Ti(N(CH3)2)2Cl2 adsorbed on Al-terminated γ-TiAl(110); optB88-vdW//rev-vdW-DF2 (remark: the same calculation in rev-vdW-DF2 missed its lab check on binding energies); harmonic Gibbs free energy of adsorption at 10 Pa and 200 °C -0.62 eV; harmonic Gibbs free energy of adsorption at 10 Pa and 300 °C -0.26 eV; harmonic Gibbs free energy of adsorption at 10 Pa and 400 °C 0.09 eV